Calculated properties

We ran DFT-PBEsol on MnCdSe2 (P-6m2) (4 + 4 superlattice) (remark: not the ground state) and found that its formation energy per atom is -0.34 eV/atom.
We ran SevenNet-0 (machine-learned potential) on HfFeAg4 (F-43m) and found that its formation energy per atom is 0.27 eV/atom.
We ran RPA@r²SCAN on HfNi4Hg (F-43m) and found that its formation energy per atom is -0.30 eV/atom.
We ran optB86b-vdW on Sr3Ca3Sn2O (P-3m1) (2 + 2 superlattice) (remark: doubtful: it includes the strain energy of another functional's geometry) and found that its formation energy per atom is -1.12 eV/atom.
We ran mBEEF on CoGe2 (I4/mcm) (remark: doubtful: it includes the strain energy of another functional's geometry) and found that its formation energy per atom is -0.11 eV/atom.
We ran DFT-r2SCAN on Y3PdZn2 (P4/mmm) and found that its formation energy per atom is -0.59 eV/atom.
We ran DFT (LDA) on LaZnAlGaGe (P4mm) (1 + 1 superlattice) (remark: doubtful: it includes the strain energy of another functional's geometry) and found that its formation energy per atom is -0.48 eV/atom.
When Zr4CoPt (I422) is calculated with optB88-vdW (remark: doubtful: it includes the strain energy of another functional's geometry), the formation energy per atom is -0.54 eV/atom.